{"compound": "the aqueous oxidation of the Si-C bond of Si(OH)F2-CH3 (a cluster model of a low-k organosilicate) by H2O2", "system": "3 further explicit waters, etchant at 1 mol/L, multistep oxidation", "method": "r2SCAN-D4/SMD//B3LYP-D4", "remark": "this method missed its lab check; in ωB97M-V/SMD it lies below a neighboring minimum, so is no barrier from that side", "Gibbs energy of activation for TS1 measured from the separated reactants (Si-O formation and H transfer, 25 °C) [kJ/mol]": 39.0}
{"compound": "the aqueous oxidation of the Si-H bond of SiH2(OH)-H by H2O2", "system": "3 further explicit waters, etchant at 1 mol/L, multistep oxidation", "method": "ωB97M-V/C-PCM//B3LYP-D4", "remark": "this method missed its lab check; in ωB97M-V/SMD it lies below a neighboring minimum, so is no barrier from that side", "ΔG_TS1 vs. isolated reactants (Si–O bond making plus 2 H transfers, T = 25 °C) [kJ/mol]": 80.4}
{"compound": "aq. H₂O₂ oxidation of Ga(OH)₂(H₂O)-AsH₂ (Ga-As bond, GaAs cluster model)", "system": "microsolvated with 1 extra H2O, 1 mol·L⁻¹ etchant, oxidation in several steps", "method": "PBE0-D3(BJ)/SMD//B3LYP-D4", "remark": "this method missed its lab check; includes the metal's uptake of water; the metal may hold too few waters", "Gibbs energy of the first transition state relative to the separated reactants (Ga-O forms and Ga-O breaks, 25 °C) [kJ/mol]": 36.9, "ΔG of the first intermediate (bond unbroken, new non-aqua ligand on the metal) vs. separated reactants at 25 °C [kJ/mol]": 18.4, "Gibbs free energy change from the isolated reactants to the second transition state (involving 3 H transfers) at 25 °C [kJ/mol]": 71.4, "Gibbs free energy of the second intermediate (bond intact, new non-water ligand on the metal) relative to the separated reactants at 25 °C [kJ/mol]": 35.0, "G_rel(TS3) referenced to separated reactants, As-O bond making, Ga-As and O-O bond breaking plus H transfer, 25 °C [kJ/mol]": 97.3}
{"compound": "Si–N bond cleavage in Si(NHSiH₃)F₂-NHSiH₃ (a silicon nitride cluster model) by OH⁻ with N(CH₃)₄⁺ in aqueous solution", "system": "3 extra explicit H2O, [preassociated etchant] = 1 M, associative mechanism", "method": "ωB97M-V/SMD//B3LYP-D4", "remark": "this method missed its lab check; in ωB97M-V/SMD it lies below a neighboring minimum, so is no barrier from that side; the vibrations don't confirm a saddle", "Gibbs energy of activation for TS1 measured from the separated reactants (Si-O formation and H transfer, 25 °C) [kJ/mol]": 23.6}
{"compound": "Si-N bond-breaking reaction in wet etching of silicon nitride by aqueous HF plus H₃O⁺ (cluster model Si(NH₂)₃-NHSiF₃)", "system": "3 extra explicit H2O, [preassociated etchant] = 1 M, associative mechanism", "method": "ωB97M-V/SMD//B3LYP-D4", "remark": "this method missed its lab check; no saddle was found, so a constrained structure stands in for it", "ΔG_TS1 vs. isolated reactants (Si–F bond making plus 2 H transfers, T = 25 °C) [kJ/mol]": -16.0}
{"compound": "the aqueous cleavage of the In-As bond of In(OH)2(H2O)-AsH2 (a cluster model of InAs) by HBr", "system": "3 further explicit waters, etchant at 1 mol/L, its parts already together, a path on which the metal first binds the new group", "method": "LC-ωPBE-D3(BJ)/SMD//B3LYP-D4", "remark": "this method missed its lab check; includes the metal's uptake of water; the metal may hold too few waters", "free energy of the In–Br bond-forming transition state TS1 relative to the isolated reactants at 25 °C [kJ/mol]": -34.5, "ΔG of the product complex vs. separated reactants (25 °C) [kJ/mol]": -28.7}
{"compound": "the aqueous cleavage of the Si-Si bond of SiF3-SiH(SiH3)2 (a cluster model of silicon) by F⁻", "system": "3 further explicit waters, etchant at 1 mol/L, associative path", "method": "ωB97M-V/SMD//B3LYP-D4", "remark": "this method missed its lab check; no saddle was found, so a constrained structure stands in for it", "free energy of the Si–F bond-forming transition state TS1 relative to the isolated reactants at 25 °C [kJ/mol]": 27.6}
{"compound": "Ge-N bond breaking at the oxidized surface of germanium nitride (modeled by the cluster GeF₃-NH₂) by an aqueous F⁻ etchant", "system": "explicit solvation by 3 further H2O, 1 mol dm⁻³ etchant, by an associative mechanism", "method": "ωB97M-V/C-PCM//B3LYP-D4", "remark": "this method missed its lab check; no saddle was found, so a constrained structure stands in for it", "free energy of the Ge–O bond-forming transition state TS1 relative to the isolated reactants at 25 °C [kJ/mol]": 28.7}
{"compound": "SiH(SiH₃)₂-H + F⁻ (aqueous Si-H cleavage, Si cluster model)", "system": "no extra explicit waters, [etchant] = 1 mol/L, by an associative mechanism", "method": "DLPNO-CCSD(T)/CBS//B3LYP-D4 plus ωB97M-V/SMD solvation", "remark": "this method missed its lab check; no saddle was found, so a constrained structure stands in for it; with so few waters the separated reactants lie too high, so the etchant seems too reactive", "free energy of the Si–F bond-forming transition state TS1 relative to the isolated reactants at 25 °C [kJ/mol]": 6.9}
{"compound": "aq. H₂O₂ oxidation of Ge(OH)F₂-SiH₃ (Ge-Si bond, SiGe cluster model)", "system": "extra explicit H2O: 3, etchant: 1 mol/L, reaction type: multistep oxidation", "method": "LC-ωPBE-D3(BJ)/SMD//B3LYP-D4", "remark": "this method missed its lab check; no saddle was found, so a constrained structure stands in for it", "Gibbs energy of the first transition state relative to the separated reactants (Si-O forms, Ge-Si breaks and H transfer, 25 °C) [kJ/mol]": 38.4}
{"compound": "aqueous cleavage of the Si-B bond of SiF3-BH3⁻ (a cluster model of boron-doped silicon) by HF", "system": "explicit solvation by 3 further H2O, 1 mol dm⁻³ etchant, by an associative mechanism", "method": "ωB97M-V/SMD//B3LYP-D4", "remark": "this method missed its lab check; in ωB97M-V/SMD it lies below a neighboring minimum, so is no barrier from that side", "Gibbs energy of activation for TS1 measured from the separated reactants (Si-F formation and H transfer, 25 °C) [kJ/mol]": 75.4}
{"compound": "the aqueous cleavage of the Si-N bond of Si(NH2)2(OH)-NHSiH3 (a cluster model of silicon nitride) by H3PO4", "system": "4 further explicit waters, etchant at 1 mol/L, associative path", "method": "r2SCAN-D4/SMD//B3LYP-D4", "remark": "this method missed its lab check; the vibrations don't confirm a saddle", "free energy of the Si–O bond-forming transition state TS1 relative to the isolated reactants at 25 °C [kJ/mol]": -6.5}
{"compound": "Y–O bond cleavage by F⁻ in the yttrium silicate cluster model Y(OH)₂(H₂O)-OSi(OH)₃ in aqueous solution", "system": "3 additional explicit waters, etchant concentration 1 mol/L, via initial coordination of the entering group to the metal", "method": "PBE0-D3(BJ)/SMD//B3LYP-D4", "remark": "this method missed its lab check; includes the metal's uptake of water; the metal may hold too few waters; forms with a further bridge, which can be much lower, were left out", "free energy of the Y–F bond-forming transition state TS1 relative to the isolated reactants at 25 °C [kJ/mol]": -4.5, "G(intermediate) − G(separated reactants) at 25 °C (bond intact, new non-aqua ligand on the metal) [kJ/mol]": -45.9, "Gibbs energy at 25 °C of the second transition state, where the yttrium–oxygen bond breaks, referenced to infinitely separated reactants [kJ/mol]": -12.4, "ΔG of the product complex vs. separated reactants (25 °C) [kJ/mol]": -39.0}
{"compound": "oxidation of the Si-Sn bond in the SiGeSn cluster model SiH₃-SnH₃ by aqueous peracetic acid", "system": "extra explicit H2O: 3, etchant: 1 mol/L, reaction type: multistep oxidation", "method": "r2SCAN-D4/SMD//B3LYP-D4", "remark": "this method missed its lab check; no saddle was found, so a constrained structure stands in for it", "free energy of the Si–O bond-forming transition state TS1 relative to the isolated reactants at 25 °C [kJ/mol]": 82.0}
{"compound": "wet-chemical Si-Ge bond oxidation in SiGe (Si(OH)₃-GeH₃ cluster) by aqueous H₂O₂ containing HF", "system": "extra explicit H2O: 3, etchant: 1 M and preassociated, oxidation: multistep", "method": "ωB97M-V/SMD//B3LYP-D4", "remark": "this method missed its lab check; in ωB97M-V/SMD it lies below a neighboring minimum, so is no barrier from that side", "Gibbs energy of activation for TS1 measured from the separated reactants (Si-O formation and H transfer, 25 °C) [kJ/mol]": 67.7}
{"compound": "aqueous cleavage of the Ge-O bond of Ge(GeH3)3-OH (a cluster model of germanium) by water", "system": "+3 explicit H2O, pure H2O, associative", "method": "PBE0-D3(BJ)/SMD//B3LYP-D4", "remark": "this method missed its lab check; in ωB97M-V/SMD it lies below a neighboring minimum, so is no barrier from that side", "ΔG_TS1 vs. isolated reactants (Ge–O bond making plus 2 H transfers, T = 25 °C) [kJ/mol]": 104.4, "ΔG(separated reactants → TS2) for Ge–O bond cleavage with 2 transfers of H at 25 °C [kJ/mol]": 103.5}